Computed values

Calculations on interstitial O in amorphous In-Ga oxide (In:Ga = 1:5) (at a site where it rests at charge 0 as a peroxide ion, with O bonded to Ga at 1.99 Å, Ga at 2.07 Å, and O bonded to Ga at 1.88 Å, Ga at 2.34 Å) with HSE06 (relaxed in HSE06) (remark: a learned potential made the glass; not checked against measurements, and a related check on crystals missed; the RPA puts such levels lower in energy; one site in one model) yield a transition level (0/2-) below Ec of 1.98 eV.
Calculations on one CO molecule in non-crystalline SiO₂ of normal mass density from a bond-switching simulation (at one cell's lowest site, centred 2.78 Å from the nearest atom of the undisturbed glass, closest contact C to O 2.89 Å, at rest) with r²SCAN+rVV10 (remark: the glass is a bond-switching model) yield a highest harmonic vibrational wavenumber of the guest in the rigid glass of 2180 1/cm, a 2nd highest harmonic frequency of the guest (host atoms fixed) of 160 1/cm, a harmonic vibrational frequency of the guest's 3rd highest mode with the glass atoms frozen of 150 1/cm, a 4th highest harmonic vibrational wavenumber of the guest in the rigid glass of 140 1/cm, a 5th highest harmonic vibrational wavenumber of the guest in the rigid glass of 90 1/cm and a 6th highest harmonic vibrational wavenumber of the guest in the rigid glass of 70 1/cm.
Calculations on the hcp Ru (101̄1)[12̄10] symmetrical tilt grain boundary containing Mn (substituting for Ru, 1.52 solute atoms per nm²) with PBEsol + Landauer transport (remark: the same calculation in r2SCAN missed its lab check on pure metals' clean boundaries; the functionals differ widely on the added resistance; what a magnetic solute adds depends strongly on the functional; the functionals differ on the solute's moment; may not be converged) yield a spin-up RA product of 0.582 fΩ m² and a RA of the spin-down channel alone of 0.647 fΩ m².
Calculations on the asymmetric 35.4° grain boundary (1 -4 1)/(-11 -4 5) (Σ27) in fcc Rh with r²SCAN + Landauer transport (remark: this method missed its lab check) yield a specific resistance of 0.445 fΩ m², a mean electron reflection probability for incidence from the (1 4̄ 1) grain of 51.4 %, a mean electron reflection probability for incidence from the (1̄1 4̄ 5) grain of 51.0 % and a G/A (Landauer) of 1.149 ×10¹⁵ S/m².
With LAK with a full core hole on r²SCAN geometries, we obtain for an O atom (neighbours Ga at 1.87 Å (which has 4 O), Zn at 1.96 Å (4 O), Zn at 1.99 Å (4 O), Zn at 2.12 Å (4 O); 3.94 Å from the defect) at an O vacancy (charge +2; the missing O was bonded to 2 In and 2 Zn; nearest metals In at 2.0 Å, Zn at 2.4 Å, In at 2.5 Å, Zn at 3.2 Å and Zn at 3.3 Å) in In-Ga-Zn oxide (amorphous, 1:1:2 metal atomic ratio) (1 eV broadening, energy scale calibrated to ZnO's measured peak) (remark: not checked against measurements; a learned potential made the glass; includes a lasting rearrangement of the glass) an O K-edge XANES peak height (absolute cross section, peak 1 of 2) of 1.09 Mb and an O K-edge XAS intensity at the top of peak 2 of 2 (as a cross section) of 0.35 Mb.
Calculations on a surface O atom (bonded to H and 3 Al; donating an H bond to O; 0.1 Å below the adsorbate-free surface's top heavy atom) beside reacted acetic acid (split into C2H3O2 (on Al) and H (on O)) on pristine α-Al₂O₃(0001) (coverage 0.73 per nm²) with PBEsol ΔSCF on r²SCAN+rVV10 geometries (remark: other products may be lower) yield an O 1s core-electron binding energy (CEBE) from the adsorbate-free substrate's vacuum level on a scale anchored to one measured line of 537.28 eV and an O 1s binding energy shift relative to the substrate peak of 1.82 eV.
Calculations on the reaction Si-CH3 + NH3 → Si-NH2 + CH4 of one molecule with one Si-CH3 bond in amorphous hydrogenated silicon carbide (a-SiC:H) containing 42 at.% hydrogen (Si₄₀C₄₄H₆₀ model) (at one 1.89 Å bond picked as typical, with the attacked Si bonded to 4 C, and the leaving C to 3 H and 1 Si at angles of 104°, 109° and 122° to the bond, with the molecule beside it, before it reacts) with r²SCAN+rVV10 (remark: the glass is a bond-switching model) yield an attacked-Si Bader charge of 2.79 e, a partial charge (Bader) on the leaving C of -0.70 e, a net Bader charge on the reacting molecule's N of -1.20 e and a net atomic charge of the transferred H from Bader analysis of 0.40 e.
With scalar-relativistic MP2, we obtain for the isolated neutral Si–Kr diatomic system (lowest electronic state found, relative to the separate atoms) (remark: not checked against measurements) an E_int at R = 0.2 Å of 9522.1 eV, an E_int at R = 0.25 Å of 5920.9 eV, an E_int at R = 0.3 Å of 3849.4 eV, an E_int at R = 0.35 Å of 2627.0 eV, an E_int at R = 0.4 Å of 1876.8 eV and an E_int at R = 0.45 Å of 1392.1 eV.
With r²SCAN on r²SCAN+rVV10 geometries, we obtain for the 180-degree domain wall lying in (010) in ferroelectric Pca21 Hf₀.₉₆₄La₀.₀₁₈Ta₀.₀₁₈O₂ (with the tetragonal pattern reversed and the polar layers in register, which is locally Pbca, one random arrangement of 168 sites) (remark: not checked against measurements) a domain-wall energy of -17 mJ/m².
With r²SCAN + SOC + a Boltzmann size-effect model, we obtain for beta-MoB (No. 63) (averaged over orientations, single crystal with fully diffuse surfaces) (remark: not checked against measurements; its bulk resistivity comes from a calculation that missed its lab check) an electrical resistivity as a 5 nm thin film at 295 K of 21.0 uOhm cm, an electrical resistivity as a 10 nm thin film at 295 K of 17.0 uOhm cm, an electrical resistivity as a 20 nm thin film at 295 K of 15.0 uOhm cm and an electrical resistivity as a 50 nm thin film at 295 K of 13.9 uOhm cm.
With r²SCAN-D4/SMD//B3LYP-D4 with 12 explicit outer waters, we obtain for the formation of the [WO₂(HPO₄)(OH)(H₂O)₂]⁻ anion by H⁺ release from aqueous [WO₂(H₂PO₄)(OH)(H₂O)₂] (ligand, in any protonation state: phosphate) (remark: the same calculation in ωB97M-V/SMD missed its lab check; the method's mean absolute error on like measurements is 2.6 log units) an acid dissociation exponent at 25 °C of -2.1.
Calculations on polar orthorhombic (Pca21) HfO2 with Si on 3.12% of the cation sites (stress-free, one quasi-random Hf31SiO64 cell, uniform polarization reversal with the polar and spacer layers swapping roles) with r²SCAN+rVV10 (remark: another path to the same state is lower) yield a V‡ per cation site of 34.80 Å3 and a theoretical electronic band gap (at the transition state) of 5.38 eV.